| crystal | space group | case | method | result |
|---|---|---|---|---|
| Co4Pt2Cu3Ni3 | Pmc2_1 | 2:2 superlattice | SevenNet-0 (machine-learned potential) | GH 59.06 GPa; polycrystalline Young's modulus (Hill) 161.4 GPa; Poisson's ratio (Voigt–Reuss–Hill average) 0.367; longitudinal wave velocity of the polycrystalline aggregate 4.963 km/s; aggregate shear-wave velocity VS 2.277 km/s; elastic Debye temperature θD 333.1 K |
| Na2ZnFeF6 | C2/m | 1 + 1 superlattice | WC | max. atomic spin moment ms 3.640 Bohr magnetons |